First-principles data

crystal  case  method  remark  result
Ge(111), with one H on each top Ge atom  band of the Ge-H stretch of GeH bonded to three Ge (5 modes per cell) at the reacting site before the step Ge-H* + Hf(NMe2)4 → Ge-Hf(NMe2)3* + HNMe2, 1.2 nm² cell  r2SCAN+rVV10  not checked against measurements  out-of-plane IR intensity per cell 130 km/mol
alpha-cristobalite SiO2 (101) surface carrying 4.9 × 10¹⁴ single silanols/cm²  band of the Si-O stretch of O bonded to Mo and Si (one mode per cell) at the reacting site after the step O-MoOCl3* + H2O → O-MoOCl2(OH)* + HCl (earlier: MoOCl4 binds at O-H and loses Cl as HCl), 1.6 nm² cell  r2SCAN+rVV10  not checked against measurements; the product may have lower forms  out-of-plane IR intensity per cell 260 km/mol
Si0.5Ge0.5(100) in which the dimer Si carries OH and the dimer Ge carries H, alternating sides along the row  band of the bend of GeH bonded to Ge and two Si (the higher in wavenumber of 2 such; one mode per cell) at the reacting site after the step O-H* + MoO2Cl2 → O-MoO2Cl* + HCl, 1.2 nm² cell  r2SCAN+rVV10  not checked against measurements; one random arrangement of the alloy; the product may have lower forms  out-of-plane IR intensity per cell 0.6 km/mol
amorphous InGaZnO4 with 6.9 OH per nm²  band of the antisymmetric Ga-C stretch of CH3 bonded to Ga (one mode per cell) at the reacting site before the step O-GaMe2* + H2O → O-GaMe(OH)* + CH4 (earlier: GaMe3 binds at O-H and loses Me as CH4), 1.2 nm² cell  GGA-PBEsol  not checked against measurements; one small patch, and a learned potential made the glass; noisy force constants; rough, from few k-points  infrared band strength per cell, summed over the two in-plane axes 39 km/mol
clean Si(111)-2×2 with adatoms  band of the rock of AsH2 bonded to Si (one mode per cell) at the reacting site after the step AsH3(g) → AsH2* + H* (at an adatom and the nearest rest atom (bare Si and bare Si)), 1.5 nm² cell  r2SCAN+rVV10  not checked against measurements; the product may have lower forms  out-of-plane IR intensity per cell 0.0 km/mol
β-Si3N4(0001) with 6.0 OH and 6.0 NH per nm²  band of the umbrella of CH3 bonded to Si (3 modes per cell) at the reacting site after the step O-H* + SiMe3(NMe2) → O-SiMe3* + HNMe2, 1.5 nm² cell  rev-vdW-DF2  not checked against measurements; the product may have lower forms  out-of-plane IR intensity per cell 13 km/mol
hydroxylated α-Al2O3(0001), with 15.3 bridging OH per nm²  band of the rock of CH3 bonded to Si (mixed with the bend of OH bonded to two Al; the highest in wavenumber of 3 such; 3 modes per cell) at the reacting site before the step O-SiMe3* + ZnEt2 → O-ZnEt* + SiMe3Et (earlier: SiMe3(NMe2) binds at O-H and loses NMe2 as HNMe2), 1.4 nm² cell  GGA-PBEsol  not checked against measurements  out-of-plane IR intensity per cell 9.5 km/mol
bare AlN(10-10)  band of the C-H stretch of CH3 bonded to N (the highest in wavenumber of 6 such; one mode per cell) at the reacting site after the step Hf(NMe2)4 → Hf(NMe2)3* + NMe2*, 0.9 nm² cell  GGA-PBEsol  not checked against measurements; the product may have lower forms  out-of-plane IR intensity per cell 0.5 km/mol
clean Cu(111)  band of the bend of NH bonded to C and two Cu (mixed with the skeletal bend at CH bonded to two C; skeletal bend at C bonded to two C and N; the 4th highest in wavenumber of 4 such; one mode per cell) at the reacting site after the step aniline → NHPh* + H* (aniline dissociates at a bond to H), 0.9 nm² cell  r2SCAN+rVV10  not checked against measurements; the product may have lower forms  out-of-plane IR intensity per cell 0.2 km/mol
Ir(111), with a quarter layer of O in fcc hollows (2×2)  band of the Ru-O stretch of O bonded to two Ir and Ru (one mode per cell) at the reacting site after the step RuCp2 → Ru(C5H5)* + C5H5*, 1.0 nm² cell  rev-vdW-DF2  not checked against measurements; the product may have lower forms  out-of-plane IR intensity per cell 0.1 km/mol
clean Pt(111)  band of the Mo-O stretch of O bonded to Mo (one mode per cell) at the reacting site after the step MoO2Cl2 → MoOCl2* + O*, 1.1 nm² cell  r2SCAN+rVV10  not checked against measurements; the product may have lower forms  out-of-plane IR intensity per cell 20 km/mol
clean Mo(110)  band of the antisymmetric deformation of CH3 bonded to N (the lower in wavenumber of 2 such; 2 modes per cell) at the reacting site after the step SiMe3(NMe2) → SiMe3* + NMe2*, 1.1 nm² cell  r2SCAN+rVV10  not checked against measurements; the product may have lower forms  out-of-plane IR intensity per cell 0.0 km/mol
4H-SiC(0001) with one Si–OH bond at every outermost Si atom  band of the rock of CH3 bonded to Si (mixed with the antisymmetric Si-C stretch of CH3 bonded to Si; Si-C stretch of CH3 bonded to Si; the 3rd highest in wavenumber of 3 such; 2 modes per cell) at the reacting site after the step O-H* + SiMe3(NMe2) → O-SiMe3* + HNMe2, 1.0 nm² cell  GGA-PBEsol  not checked against measurements; an idealized termination; the product may have lower forms; rough, from few k-points  infrared band strength per cell, summed over the two in-plane axes 0.9 km/mol
InAs(110) (bare)  band of the antisymmetric C-H stretch of CH3 bonded to N (2 modes per cell) at the reacting site after the step SiMe3(NMe2) → SiMe3* + NMe2*, 1.6 nm² cell  GGA-PBEsol  not checked against measurements; the product may have lower forms; rough, from few k-points  infrared band strength per cell, summed over the two in-plane axes 49 km/mol
bare hexagonal La2O3(0001)  band of the Si-O stretch of O bonded to three La and Si (mixed with the rock of CH3 bonded to Si; skeletal bend at La bonded to six O; the lower in wavenumber of 2 such; one mode per cell) at the reacting site after the step SiMe3(NMe2) → SiMe3* + NMe2*, 1.2 nm² cell  GGA-PBEsol  not checked against measurements; the product may have lower forms  out-of-plane IR intensity per cell 2.0 km/mol
hydroxylated monoclinic HfO2(-111) slab carrying 2.3 bridging and 2.3 terminal OH groups per square nanometer  band of the symmetric N-C stretch of CH3 bonded to N (one mode per cell) at the reacting site after the step O-H* + SiMe2(NMe2)2 → O-SiMe2(NMe2)* + HNMe2, 1.3 nm² cell  r2SCAN+rVV10  not checked against measurements; the product may have lower forms  out-of-plane IR intensity per cell 14 km/mol
clean Rh(111)  band of the C-H stretch of CH bonded to two C and Rh (the higher in wavenumber of 2 such; 4 modes per cell) at the reacting site before the step C5H5* + H* → CpH (earlier: CpH dissociates at a bond to H), 1.0 nm² cell  GGA-PBEsol  not checked against measurements  out-of-plane IR intensity per cell 0.2 km/mol
clean Ru(0001)  band of the antisymmetric C-H stretch of CH3 bonded to Ga (4 modes per cell) at the reacting site after the step GaMe3 → GaMe2* + Me*, 1.0 nm² cell  r2SCAN+rVV10  not checked against measurements; the product may have lower forms  out-of-plane IR intensity per cell 4.6 km/mol